Simulation summary

compound & space group & system & functional & remark & result & observed \\
\hline
InN & F-43m, #216 & Re-on-In substitution (Re_In), substituted fraction x = 1/16 & r2SCAN meta-GGA & - & lattice parameter a 5.004 angstrom; average of the 4 shortest interatomic distances from the doping site 1.926 angstrom; change in average atomic volume 0.283 % & - \\
ScAuAl & P-62c & neutral Al-on-Sc antisite, 36-atom cell, from the pure elements & optB88-vdW & doubtful: it includes the strain energy of another functional's geometry & formation energy 1.33 eV & - \\
Cu4ScInAl2S4Se4 & C2 & - & PET-OMat-S (machine-learned potential) & - & shear modulus (VRH average) 23.55 GPa; VRH Young's modulus 63.17 GPa; highest Γ-point phonon frequency of the simulation cell 395.5 cm-1; VRH Poisson's ratio 0.341; speed of sound (longitudinal, polycrystalline) 4.731 km/s; polycrystalline transverse sound velocity 2.323 km/s & - \\
Ag5Cu4 & Fmmm & (010) surface, 6.1 Å film & HSE06 hybrid DFT & - & theoretical Eg 0.00 eV & - \\
MnFe5Ni6 & P4/mmm & Co substituting for Ni (site 1 of 3), 16.7% Co & OFR2 & - & density of states N(E) averaged over approximately EF ± 0.4 eV 0.815 states/eV per atom; spin polarization around the Fermi energy -57.72 %; net spin magnetization integrated over the cell 22.54 μB; maximum atom-resolved spin moment 3.542 μB & - \\
Ir2Ni3 & R-3m, #166 & - & DFT (PBEsol) & - & polycrystalline transverse sound velocity 3.016 km/s; θD^el 436.0 K & - \\
RbCaCl3(100) surface & I4/mcm, #140 & film 3.7 angstroms in thickness & DFT (PBEsol) & - & ionization potential (IP) 6.66 eV & - \\
ZrPd2O6 & P-31m, #162 & Pt-on-Pd substitution (Pt_Pd), substituted fraction x = 1/6 & DFT-LDA & - & theoretical widest gap in the density of states around EF 1.018 eV; theoretical energy of the lowest unoccupied state relative to the highest occupied state 1.018 eV & - \\
D019 Ti3In & P63/mmc, #194 & Si-on-In substitution (Si_In), substituted fraction x = 1/6 & r²SCAN+SOC & - & density of states N(E) averaged over approximately EF ± 0.4 eV 1.031 states/eV per atom & - \\
Ba3La4O9 & R3, #146 & - & r²SCAN+D3(BJ)-ATM & - & theoretical widest gap in the density of states around EF 3.328 eV; theoretical energy of the lowest unoccupied state relative to the highest occupied state 3.328 eV & - \\
LaSnBi2 & P4/mmm, #123 & neutral He in an interstitial position (He_i), 32-atom supercell & r²SCAN+SOC & - & density of states N(E) averaged over approximately EF ± 0.4 eV 0.590 states/eV per atom & - \\
ScNiLiAl & Imm2, #44 & - & r2SCAN meta-GGA & - & atomic volume 14.5 Å³/atom & - \\
K3Na2I5(010) surface & Immm, #71 & film 6.8 angstroms in thickness & r²SCAN+D3(BJ)-ATM & - & γ_surf 0.16 J/m^2 & - \\
Ti4NbVSi4 & P4/m, #83 & - & optB88-vdW & - & atomic volume 15.1 Å³/atom & - \\
Ti & P6/mmm, #191 & - & r2SCAN meta-GGA & - & lattice parameter a 4.569 angstrom; c-axis length 2.824 angstrom & a = 4.625, c = 2.813 Å (ω, hexagonal, 298 K) \\
Cd4Se3Te(11-20) surface & R3m, #160 & film 4.4 angstroms in thickness & DFT (PBEsol) & - & theoretical minimum direct band gap 1.903 eV & - \\